First-principles data

Task: estimate the r2SCAN meta-GGA result for an In atom (with a share of the trapped electrons; neighbours O at 2.17, 2.18, 2.32, 2.37 and 2.44 Å; nearest metal Zn at 2.65 Å; 1.87 Å from the defect) at an O vacancy (charge 0; the missing O was bonded to 2 In, 1 Ga and 1 Zn; nearest metals Zn at 1.5 Å, In at 1.9 Å, Ga at 2.1 Å, In at 3.0 Å and Ga at 3.6 Å) in a-InGaZnO4 cooled at a rate of 3 × 10¹² K/s (remark: not checked against measurements; a learned potential made the glass; includes a lasting rearrangement of the glass; with the core hole its sign may differ).
Answer: initial-state In 1s core-level shift (CLS) from the mean In binding energy in the defect-free film -0.18 eV and In 1s binding energy shift in the initial-state approximation, relative to the same atom without the defect -0.13 eV